Computed values

[harmonic transition-state theory on r²SCAN+rVV10//rev-vdW-DF2] protonation of adsorbed acac by CH3OH* to form Hacac* and CH3O* on Mo(110), Hacac: acetylacetone (enol), acac: acetylacetonate (remark: the same calculation in rev-vdW-DF2 missed its lab check on barriers): log10 of the backward rate constant in s⁻¹ (300 °C, per site at unit coverages) = 8.4
[harmonic transition-state theory on optB88-vdW//rev-vdW-DF2] the reaction SiH3N(C(CH3)(NCH3))(CH3)* → SiH2N(C(CH3)(NCH3))(CH3)* + H* on Ru(10-11) (remark: the same calculation in rev-vdW-DF2 missed its lab check on barriers; it probably has a faster way to split; no saddle, as the path falls straight to the products; a reactant or product has no intact minimum): log10 of the backward rate constant in s⁻¹ (300 °C, per site at unit coverages) = 6.2